First-principles data

- corundum (Al2O3), N–vacancy defect pair (N_O–v_Al), charge -3, spin 1/2, about C1 symmetry, nucleus: Al with 5 O at 1.85 to 2.00 Å and 1 N at 1.89 Å, 1.89 Å from the atom with the most spin: HSE06 (remark: the isotropic part lacks core polarization) isotropic hyperfine parameter a for ²⁷Al -28.6 MHz, axial part b of the aluminum-27 hyperfine interaction (A∥ = A_iso + 2b) 0.66 MHz
- wurtzite AlN, C–H defect pair (C_N–H_i), charge +1, spin 1/2, about Cs symmetry, nucleus: Al with 3 N at 1.87 to 1.88 Å and 1 C at 2.00 Å, 2.0 Å from the atom with the most spin: r2SCAN on HSE06 geometries (remark: the isotropic part lacks core polarization) isotropic hyperfine parameter a for ²⁷Al -22.3 MHz, axial part b of the aluminum-27 hyperfine interaction (A∥ = A_iso + 2b) -0.46 MHz